First-principles data

Crystal, Space group, Case, Method, Remark, Result
scandium telluride (ScTe4), P4/mcc, -, PBEsol with spin–orbit coupling, -, a-axis resistivity at 300 K 35 μΩ-cm; ρ (I ∥ c) at 300 K 760 μΩ-cm
monoclinic Cu2GeS3, Cc, -, r2SCAN, signs depend on the cell's orientation, e11 coefficient 0.13 C/m²; e12 coefficient -0.02 C/m²; e13 coefficient -0.02 C/m²; e15 coefficient 0.02 C/m²; e24 coefficient 0.00 C/m²; e26 coefficient -0.03 C/m²
NbNiAs2, Pnma, -, r2SCAN, -, intraband plasma frequency Ω_p 2.7 eV; r.m.s. band velocity at the Fermi level 0.35 ×10⁶ m/s; logarithmic moment ω_ln of the Eliashberg function 19 meV; coupling-weighted RMS phonon energy 22 meV; electron-phonon coupling constant λ times mean square phonon energy 140 meV²; phonon energy at 50% of the integrated e-ph coupling strength λ 19 meV
intermetallic LaMgAg, P-62m, -, r2SCAN, -, electron-phonon resistivity at 300 K 83.0 μΩ-cm
strontium silicide (SrSi6), Cmcm, -, r2SCAN, -, phonon energy at which the cumulative resistivity at 77 K reaches 50% of its total 12 meV
ordered Sr0.5Ca0.5SiP2, I-4, -, r2SCAN, -, largest component of the Pockels tensor 4.51 pm/V; largest EO figure of merit n³r 120 pm/V; largest n³r divided by the dielectric constant along the field 4.73 pm/V
cerium hafnium oxide (CeHf7O16), P-1, -, r2SCAN, -, root-mean-square displacement of oxygen atoms along a at 298 K 0.071 Å; square root of the b-axis mean-square displacement of O at 298 K 0.072 Å; rms thermal displacement of O atoms parallel to c at 298 K 0.079 Å
Na2S·5H2O, Cmcm, -, r2SCAN+rVV10, -, root-mean-square displacement of sodium atoms along a at 298 K 0.143 Å; square root of the b-axis mean-square displacement of Na at 298 K 0.147 Å; rms thermal displacement of Na atoms parallel to c at 298 K 0.145 Å; root-mean-square displacement of oxygen atoms along a at 298 K 0.151 Å; square root of the b-axis mean-square displacement of O at 298 K 0.166 Å; rms thermal displacement of O atoms parallel to c at 298 K 0.143 Å
SrGaO4B, Pccn, -, HSE06, -, ion-clamped dielectric constant 2.64; refractive index (RI) 1.62; birefringence magnitude 0.073; below-gap reflectance 0.057; optical polarizability 8.39 Å³ per formula unit
SnZnGe2O6, C2/c, -, r2SCAN, -, average on-site harmonic force constant for zinc 184 N/m; average on-site harmonic force constant for tin 169 N/m; average on-site harmonic force constant for germanium 562 N/m; average on-site harmonic force constant for oxygen 258 N/m
copper germanide (Cu7Ge), Fm-3m, -, r2SCAN, -, wavenumber shift per unit pressure of the highest-lying mode 3.8 cm-1/GPa; mode Grüneisen parameter of the highest-frequency phonon 2.39; γ_min for phonon modes with ω ≥ 50 cm-1 1.7; modulus of volume elasticity 155 GPa
silver beryllium tin sulfide (Ag2BeSnS4), I-4, -, r2SCAN, -, frequency of the most intense Raman mode 341 cm^-1; percentage of the total Raman spectral area in the strongest line 43; absolute Raman scattering efficiency of the strongest line 7400 ×10⁻⁹ per cm per sr; summed Raman efficiency ΣS_i (all peaks) 17000 ×10⁻⁹ per cm per sr; average electronic dielectric constant 6.66
Na3TlBr6, P21/c, -, r2SCAN+rVV10, -, Na root mean square displacement (1D RMSD) at 298 K 0.212 Å; Tl root mean square displacement (1D RMSD) at 298 K 0.142 Å; Br root mean square displacement (1D RMSD) at 298 K 0.177 Å
titanium vanadium carbide (Ti3VC4), Cmmm, -, r2SCAN, without LO-TO splitting, highest-frequency Γ mode without LO–TO splitting 766 cm^-1
strontium osmium oxide (Sr7Os4O19), C2/m, -, r2SCAN, -, vibrational Helmholtz energy A_vib at 50 K 58 meV/atom; vibrational Helmholtz energy A_vib at 100 K 55 meV/atom; vibrational Helmholtz energy A_vib at 200 K 43 meV/atom; vibrational Helmholtz energy A_vib at 298 K 22 meV/atom; vibrational Helmholtz energy A_vib at 600 K -79 meV/atom; vibrational Helmholtz energy A_vib at 1000 K -269 meV/atom
calcium iron gallium oxide (Ca2FeGaO5), Pnma, calculated at 600 K, r2SCAN+U, -, median mean free path (MFP) of heat-conducting phonons 9.6 nm; median group velocity of heat-carrying phonons 3.6 km/s; median phonon lifetime (heat-carrying modes) 2.4 ps